First-principles data

[r2SCAN-D4//ωB97X-D3(BJ)] reactant complex of the gas-phase abstraction Si(CH3)3(N(CH3)2) + Br → Si(CH2)(CH3)2(N(CH3)2) + HBr, 2S+1 = 2 (remark: not checked against measurements): ΔH(298 K) relative to separated reactants = -92.5 kJ mol⁻¹
[transition-state theory on rev-vdW-DF2 on r2SCAN+rVV10 geometries] HfAl2O5 (amorphous), one Ar atom (remark: not checked against measurements; a learned potential made the glass; uncertain by an order of magnitude or more; a real film may be far more permeable; in some cells the top is approximate, as no saddle converged, or one of the path's saddles is unconfirmed, so the barrier may be too low, or a lower path may be missing): dilute-gas permeability at 25 °C (log10 of the value in mol/(m s Pa), median of 5 cells) = -105.0, dilute-gas permeability at 200 °C (log10 of the value in mol/(m s Pa), median of 5 cells) = -71.5, dilute-gas permeability at 400 °C (log10 of the value in mol/(m s Pa), median of 5 cells) = -54.6
[DD-PBE0] amorphous indium gallium oxide (In:Ga = 1:1 in atomic ratio) with interstitial chlorine (remark: a learned potential made the glass; not checked against measurements; a lower hop is often missed; one hop doesn't show how mobile it is): spread (standard deviation) across sites of the lowest one-hop diffusion barrier of Cl, charge -1 = 0.66 eV
[r²SCAN] B1 MgO, H–Ga complex (H_i–Ga_Mg), charge 0, atom: O with 5 Mg at 1.92 to 2.18 Å, 2.0 Å from the defect: ground-state partial charge on oxygen from Bader analysis = -1.63 e, shift in the QTAIM atomic charge of O from its value in the defect-free crystal = 0.04 e
[optB88-vdW on rev-vdW-DF2 geometries] clean NiAl(110) surface, ordered monolayer of the phosphonic acid C11H23O3P (R-PO(OH)2 → RPO3H* + ½ H2, R = undec-10-enyl), grafting density 3.46 molecules/nm², 2 per simulation cell (remark: this kind of calculation missed its lab check; such changes were mostly too negative; noisy by about 0.05 eV): coating-induced work function change = -1.44 eV
[r²SCAN] amorphous indium gallium zinc oxide with an atomic ratio of In:Ga:Zn = 1:3:2, Ga atom (bonded to 4 O; to 6 O without the defect; 2.25 Å from the defect) at an O vacancy with one H 2.5 Å away (charge -1; as H on metal; the missing O was bonded to 2 In, 1 Ga and 1 Zn; the metals nearest to the vacant site are In at 1.8 Å, In at 1.9 Å, Ga at 2.3 Å, Zn at 2.5 Å and Zn at 3.7 Å) (remark: not checked against measurements; a learned potential made the glass; metals trap two of the electrons, and in HSE06 such forms are almost never as stable as charge +1; without the cell's charged background, about 0.2 eV higher per unit of positive charge; with the core hole its sign may differ): initial-state Ga 1s core-level binding energy shift relative to the Ga average in the defect-free film = -0.03 eV, Ga 1s binding energy shift without final-state effects, relative to the same atom in the absence of the defect = 0.42 eV
[r²SCAN] ordered inverse spinel O4SnZn2 (P4_122), Si interstitial (Si_i) (remark: the guest may have taken a host atom's site): dNN(Si–O) at q = +4 = 1.79 Å
[ωB97M-V/C-PCM//B3LYP-D4] the aqueous cleavage of the Si-O bond of Si(OSi(OH)3)F2-OSi(OH)3 (a cluster model of SiO2) by water (helped by H3PO4), 3 further explicit waters, etchant at 1 mol/L, associative path (remark: this method missed its lab check; in ωB97M-V/SMD it lies below a neighboring minimum, so is no barrier from that side): ΔG‡ for H transfer via TS3 measured from the separated reactants at 25 °C = 34.3 kJ mol⁻¹
[r2SCAN ΔSCF on r2SCAN+rVV10 geometries] bare SnO2 rutile (110) surface, F atom (in F5Mo; bonded to Mo; F-Mo 1.82 Å; one of 3 alike) of reacted MoF6 (split into F5Mo (on O and Sn) and F (on Sn)), adsorption density 0.78 nm⁻² (remark: its lab check passed, but had no case like this; other products may be lower; less sure, as electrons probably drifted into a level that the hole pulls down): BE(F 1s) relative to E_vac of the surface prior to adsorption (single-line experimental calibration) = 691.93 eV
[PBEsol on HSE06 geometries] α-quartz O2Si (P3_221), N–Hf complex (N_O–Hf_Si), charge +1, spin 1, about C1 symmetry, nucleus: Si with 3 O at 1.59 to 1.60 Å and 1 N at 1.81 Å, 1.81 Å from the atom with the most spin: atomic spin population (Voronoi partitioning) = 0.011 electrons
[harmonic transition-state theory on r2SCAN+rVV10//rev-vdW-DF2] reaction Co(iPr-amd)2* → Co(iPr-amd)* + iPr-amd* on Si-terminated CoSi2(111) precovered with 6.1 Co per nm², 1.49 nm² cell, iPr-amd: N,N'-diisopropylacetamidinate (remark: the same calculation in rev-vdW-DF2 missed its lab check on clean surfaces' barriers; DFT didn't follow the whole path; may be too fast, as any rise to the separated fragments isn't counted; may be bound too weakly, as this method favours another spin): log10 of the reaction probability per gas-surface collision at 300 °C = 0.0
[LAK on r2SCAN geometries] amorphous In-Ga oxide (In:Ga = 1:5), O atom (bonded to 1 In and 2 Ga; 2.85 Å from the defect) at an O vacancy holding one H (charge -1; as H on metal; the missing O was bonded to 1 In and 2 Ga; nearest metals Ga at 1.4 Å, Ga at 1.6 Å, In at 2.4 Å, Ga at 2.9 Å and Ga at 3.4 Å) (remark: such values missed their lab check; a learned potential made the glass; metals trap two of the electrons, and in HSE06 such forms are almost never as stable as charge +1): ¹⁷O quadrupole coupling constant (C_Q) = 5.49 MHz
[RPBE] In_1 on clean ZrN(100) (remark: the same calculation in r2SCAN+rVV10 missed its lab check on metal adatoms; the program warned about an electronic state): E_ads (vs. isolated atom, negative = bound) = -1.608 eV
[HISS] bixbyite In2O3 (Ia-3), Te on O's site, net spin 1 μB at charge +5 and 0 μB at charge +4 (remark: one charge is never the lowest (negative U); it has rearranged away from the named sites; an unsure charge correction; the host also self-traps holes; such barriers missed their lab check, and real ones can be far lower): Eb,p (classical, CC diagram, q = +4 before capture) = 0.00 eV, nonradiative hole capture barrier in the Marcus approximation, charge state +4 before capture = 0.00 eV
[rev-vdW-DF2] adsorbate-free rutile-type GeO2(110), ordered monolayer of the sulfonic acid C8H18O3S (R-SO3H → RSO3* + H*, R = octyl, H* on a surface anion), grafting density 2.8 molecules/nm², 1 per simulation cell (remark: not checked against measurements; sensitive to the slab's thickness): energy of reaction per attached molecule starting from the unfunctionalised substrate and the gas (negative if downhill) = -2.87 eV, SAM formation energy per area vs the unfunctionalized surface and gas-phase precursor (favorable when negative) = -8.0 eV/nm²
[HSE06 on r2SCAN geometries] additional manganese atom in the amorphous Si3N4 matrix, averaged over the lowest-energy site in each cell (remark: not checked against measurements; a learned potential made the glass; the guest binds to a flaw of the glass in some cells; charge or spin leaves the guest in some cells; inside a band): (3+/2+) level relative to the valence band maximum = -0.03 eV